Within DFT-HSE06, a Cr dopant on a B site (CrB) in c-BN (charge -1, spin 2, about Cs symmetry, nucleus: Cr with 4 N at 1.84 to 1.87 Å, part of the defect and with the most spin) (remark: not checked against measurements) is found to have a ⁵³Cr quadrupolar coupling constant C_Q of -55.3 MHz and a nuclear quadrupole coupling asymmetry η of 0.23. A Cr interstitial (Cr_i) in Ge-I (at the measured lattice, charge +1, spin 5/2, about Td symmetry, nucleus: Cr with 10 Ge at 2.57 to 2.86 Å, part of the defect and with the most spin) was studied in PBEsol on HSE06 geometries (remark: not checked against measurements), where its ⁵³Cr quadrupolar coupling constant C_Q equals 0.00 MHz.